{"compound": "W(CH2)* ⟶ W* + CH2* dissociation on the Si-terminated (112) facet of WSi2 (tetragonal phase)", "method": "harmonic transition-state theory on r2SCAN+rVV10//rev-vdW-DF2", "remark": "the same calculation in rev-vdW-DF2 missed its lab check on barriers; the surface itself rearranges", "log10 of the reverse rate constant in s⁻¹ at 300 °C, per site at unit coverages": 4.6}
{"compound": "the reaction N2* → 2 N* on Ru(0001) precovered with 11.8 F per nm²", "system": "1.02 nm² cell", "method": "harmonic transition-state theory on RPBE//rev-vdW-DF2", "log10 of the reverse rate constant in s⁻¹ at 300 °C, per site at unit coverages": -20.2, "log10 of the reactive sticking coefficient at 300 °C, neglecting site blocking by the layer": -41.7}
{"compound": "*BH2OCH(CH2N(CH3)2)(CH3) → *BHOCH(CH2N(CH3)2)(CH3) + *H over Cu(111)", "method": "harmonic transition-state theory on RPBE//rev-vdW-DF2", "log10 of the reverse rate constant in s⁻¹ at 300 °C, per site at unit coverages": 10.2, "log10 of the reactive sticking coefficient at 300 °C": -14.1}
{"compound": "SiH3F* → SiH2F* + H* step on the Si-terminated PtSi(011) slab (axes b < a < c)", "method": "harmonic transition-state theory on RPBE//rev-vdW-DF2", "log10 of the reverse rate constant in s⁻¹ at 300 °C, per site at unit coverages": -2.3, "log10 of the reactive sticking coefficient at 300 °C": -8.2}